Computed values

When CaGe₃S₄ [Cmcm] is calculated with r²SCAN, the hole effective mass along c is 0.10 mₑ, the m_h* along b is 0.24 mₑ and the m_h* along a is 0.69 mₑ.
When C15H13ClN2O2S [P-1] is calculated with r2SCAN+rVV10, the m_h* along a is 1.9 mₑ and the hole effective mass at 5° from the c axis is 14 mₑ.
When C16H16ClNO3 [P21] is calculated with r2SCAN+rVV10, the hole effective mass at 23 degrees from the direction perpendicular to the bc plane is 2.7 mₑ, the m_h* along b is 11 mₑ and the m*_h (3° off [101̄]) is 44 mₑ.
We ran r2SCAN+U+rVV10 on Cs₂MoCl₄F₂ [C2/m] and found that its m_h* along b is 12 mₑ and its m_h* along a is 13 mₑ.
When FeTaMoO6 [P42nm] is calculated with r2SCAN+U, the in-plane (ab) hole effective mass is 6.5 mₑ.
When ScH2Cl3 [P63/mmc] is calculated with r2SCAN+rVV10, the in-plane (ab) hole effective mass is 2.1 mₑ and the hole effective mass along c is 3.4 mₑ.
We ran r2SCAN+rVV10 on cesium bismuth copper sulfide (CsBi₂CuS₄) [Cmc2₁] and found that its hole effective mass along c is 0.96 mₑ, its m_h* along a is 1.6 mₑ and its m_h* along b is 7.4 mₑ.
When Li3Y2ScS6 [C2/m] is calculated with r²SCAN, the effective hole mass along the ab-plane normal is 0.46 mₑ, the m_h* along b is 2.1 mₑ and the m_h* along a is 2.1 mₑ.
When Cs₂CuBrCl₆ [I4/mmm] is calculated with r2SCAN+rVV10, the in-plane (ab) hole effective mass is 0.70 mₑ and the hole effective mass along c is 7.1 mₑ.
When cesium magnesium aluminum hydride (CsMgAlH₆) [Imma] is calculated with r²SCAN, the m_h* along a is 0.99 mₑ, the hole effective mass along c is 1.0 mₑ and the m_h* along b is 1.6 mₑ.
We ran r2SCAN+rVV10 on potassium lanthanum neptunium sulfide (K₄La₃NpS₈) [R3̄m] and found that its in-plane (ab) hole effective mass is 2.7 mₑ.
When lanthanum magnesium molybdenum oxide (La₂MgMoO₆) [P1̄] is calculated with r2SCAN+U, the hole effective mass at 17° from the b axis is 9.7 mₑ, the hole effective mass at 12 degrees from the direction perpendicular to the bc plane is 15 mₑ and the hole effective mass at 14° from the c axis is 30 mₑ.
When Mg3NpN4 [I4/mmm] is calculated with r²SCAN, the in-plane (ab) hole effective mass is 6.8 mₑ and the hole effective mass along c is 0.74 mₑ.
We ran r²SCAN on BiTa₃(PO₄)₆ [R3] and found that its in-plane (ab) hole effective mass is 22 mₑ and its hole effective mass along c is 23 mₑ.
When perovskite lanthanum tungsten nitride is calculated with r²SCAN, the in-plane (ab) hole effective mass is 1.4 mₑ and the hole effective mass along c is 1.4 mₑ.
When cobalt iron oxide (Co₃FeO₈) [Cc] is calculated with r2SCAN+U, the hole effective mass at 15° from the a axis is 4.8 mₑ, the m_h at 15° to the (001) plane normal is 7.8 mₑ and the m_h* along b is 14 mₑ.
When MgMn₃O(PO₄)₃ [P2₁/m] is calculated with r2SCAN+U, the m_h* along b is 10 mₑ.
We ran r2SCAN+U on Ni₂Mn₃W(PO₄)₆ [P1] and found that its m*_h (17° off [011̄]) is 9.9 mₑ and its hole effective mass at 18° from the a axis is 18 mₑ.
We ran r2SCAN+U on Mg14CrVO16 [P4/mmm] and found that its in-plane (ab) hole effective mass is 25 mₑ.
When rubidium protactinium tin sulfide (Rb₃PaSn₂S₆) [C2/m] is calculated with r2SCAN+rVV10, the m_h* along a is 0.58 mₑ and the m_h* along b is 0.63 mₑ.
We ran r2SCAN+U on strontium terbium iron oxide (SrTb₂Fe₂O₇) [P4₂/mnm] and found that its in-plane (ab) hole effective mass is 0.92 mₑ.
When zinc iron chromium oxide (Zn₂FeCr₃O₈) [R3̄m] is calculated with r2SCAN+U, the in-plane (ab) hole effective mass is 4.4 mₑ and the hole effective mass along c is 3.6 mₑ.
We ran r2SCAN+rVV10 on SnGeSe2 [Pmn21] and found that its hole effective mass along c is 0.22 mₑ, its m_h* along a is 0.25 mₑ and its m_h* along b is 1.7 mₑ.
We ran r²SCAN on MgZnGe₂O₆ [C2/c] and found that its m*_h (2° off [101̄]) is 1.8 mₑ, its m_h at 23° to the (001) plane normal is 7.9 mₑ and its m_h* along b is 8.3 mₑ.